Simulation summary

r2SCAN+D4 predicts that Al3P2As in I-4m2, No. 119 (biaxial ε∥ = +3%, (001) plane) has a total energy per atom referenced to zero strain of 14.82 meV per atom and an average of the two in-plane principal stresses (tension taken as positive) of 3.672 GPa.
r²SCAN gives CrW2Ni9 in P-3m1, No. 164 an electronic DOS in a window of about ±0.4 eV centered on the Fermi energy of 0.961 states/eV per atom, a spin polarization near EF of 41.10 %, a highest zone-center phonon frequency of the computed cell of 285.7 cm-1, a largest local spin magnetic moment μ_spin of 3.287 μB and an E_mix (ref. CrNi3 and WNi3, both Pm-3m) of -60.13 meV per atom.
optPBE-vdW gives Nb2AlSiGe in Imm2, No. 44 a volume of 16.4 Å^3/atom.
PBEsol+D3(BJ) predicts that CsAsTe2 in R3m, No. 160 has a volume of 33.3 Å^3/atom.
r²SCAN predicts that ScIn3Se6 in R3, No. 146 (keeping the ScIn3S6 lattice) has an average nearest-neighbor distance of 2.558 Å and an average distance from the Se site to its 4 nearest neighbors of 2.629 Å.
PBEsol gives ZnSbSe in Pmn21, No. 31 an electronic DOS in a window of about ±0.2 eV centered on the Fermi energy of 0.312 states/eV per atom, a shear modulus (VRH average) of 18.08 GPa, a VRH Young's modulus of 49.30 GPa, a Drude plasma energy ħω_p averaged over directions of 4.315 eV, a direction-averaged resistivity scaling figure of merit (ρ0λ) of 19.66 10⁻¹⁶ Ω m² and a polycrystalline Poisson's ratio ν (Hill average) of 0.363.
HSE06 gives Ti4RhPd in P4/mmm, No. 123 (biaxial ε∥ = -3%, (001) plane) an electronic DOS in a window of about ±0.2 eV centered on the Fermi energy of 0.342 states/eV per atom, a total energy per atom referenced to zero strain of 11.52 meV per atom and an average of the two in-plane principal stresses (tension taken as positive) of -4.799 GPa.
r2SCAN+SOC gives CaY3Pt4Zn2 in C2 (on the lattice of CaY3Pt4Cd2) an electronic DOS in a window of about ±0.2 eV centered on the Fermi energy of 0.501 states/eV per atom.
r2SCAN+D3(BJ) predicts that NbW2S4Te2 in Cm, No. 8 (at a pressure of 3 GPa) has an electronic DOS in a window of about ±0.2 eV centered on the Fermi energy of 0.374 states/eV per atom.
PBEsol gives Y2Ag3 in I4/mmm, No. 139 (remark: without LO-TO splitting) a highest-frequency Γ mode without LO–TO splitting of 162 cm-1.
r2SCAN+rVV10 predicts that AgTaWMo in Pm has an electronic DOS in a window of about ±0.2 eV centered on the Fermi energy of 0.759 states/eV per atom and an average Fermi velocity of 3.580 10⁵ m/s.
MACE-MPA-0 (machine-learned potential) predicts that Pd2AgZn6 in P-62m, No. 189 has a bulk modulus B0 of 95 GPa.
PBEsol predicts that Pd2Ni in I4/mmm, No. 139 (uniaxial [001] strain of +2%) has a magnetic moment per atom of 0.46 Bohr magnetons per atom.
optB88-vdW predicts that Ca2AgGa in P4/mmm, No. 123 (remark: doubtful) has an average Fermi velocity of 5.267 10⁵ m/s.
HSE06 gives La2PSb in P4/mmm, No. 123 a ΔEf of -1.57 eV atom⁻¹.
HSE06 predicts that Ta3Nb4 in I4/mmm, No. 139 (biaxial ε∥ = -2.4%, (001) plane) has an electronic DOS in a window of about ±0.2 eV centered on the Fermi energy of 1.128 states/eV per atom, a total energy per atom referenced to zero strain of 15.48 meV per atom and an average of the two in-plane principal stresses (tension taken as positive) of -6.243 GPa.
r²SCAN gives Zn3PdAg in C2/c (at 2.5 GPa) an electronic DOS in a window of about ±0.2 eV centered on the Fermi energy of 0.266 states/eV per atom.
PBEsol gives BeZnS2 in Pmc21, No. 26 a lowest zone-center optical phonon frequency (negative if imaginary) of 79.48 cm-1, a ⟨ε∞⟩ of 5.755 and a n_avg (long-wavelength limit, mean over directions) of 2.399.
r²SCAN predicts that KAgCdSeS in P-1, No. 2 has an a-axis lattice constant of 5.648 Å, a unit-cell edge length b of 6.996 Å, a c lattice constant of 7.264 Å, a calculated density of 4.433 g/cc and an average nearest-neighbor distance of 2.609 Å.
N12 predicts that InRhF6 in R-3, No. 148 has an electron effective mass m* of 2.37 m_0.
vdW-DF-cx gives Ag2InGaSSe3 in P1, No. 1 a calculated bandgap energy of 0.23 eV.
r²SCAN gives Mg2Ir2Al in Immm, No. 71 a calculated density of 9.095 g/cc, an average nearest-neighbor distance of 2.577 Å, an a-axis lattice constant of 3.856 Å, a unit-cell edge length b of 5.586 Å, a c lattice constant of 7.798 Å and an average distance from the Ir site to its 10 nearest neighbors of 2.723 Å.
HSE06 predicts that Na2LiTlI4 in Cmmm, No. 65 (biaxial ε∥ = +1%, (010) plane) has a calculated lowest direct bandgap of 4.103 eV.
TM predicts that Mg2LaZn2 in I4/mmm, No. 139 has an electronic DOS in a window of about ±0.2 eV centered on the Fermi energy of 0.827 states/eV per atom.
PBEsol gives MnGa in P213 (at 10 GPa) (remark: without LO-TO splitting) a highest-frequency Γ mode without LO–TO splitting of 339 cm-1.
HSE06 predicts that Ge3SnSeTe3 in P4/mmm, No. 123 (remark: without LO-TO splitting) has a highest-frequency Γ mode without LO–TO splitting of 143 cm-1.
HSE06 gives Fe3Al in Fm-3m, No. 225 (biaxial ε∥ = +2.4%, (111) plane) a magnetic moment per atom of 2.07 Bohr magnetons per atom. Measurements on unstrained Fe3Al (Fm-3m) find a saturation moment per atom of 1.3 μB.
HSE06 predicts that MnIrPtAu in Pmmm (on the lattice of TiIrPtAu) has an electronic DOS in a window of about ±0.2 eV centered on the Fermi energy of 0.475 states/eV per atom, a spin polarization near EF of -0.50 % and a largest local spin magnetic moment μ_spin of 4.324 μB.
N12 gives MnNi2Ga in Fm-3m, No. 225 a volume of 11.6 Å^3/atom.
r²SCAN predicts that Pd4InGaAl4 in C2/m, No. 12 has a volume of 16.7 Å^3/atom.
PBEsol predicts that KHSe in R3m, No. 160 (remark: doubtful) has a double refraction (ne − no) of -0.063.
LDA gives CsRbHgGeSe4 in I222, No. 23 a polycrystalline transverse sound velocity of 1.358 km s⁻¹ and an elastic Debye temperature θD of 147.4 K.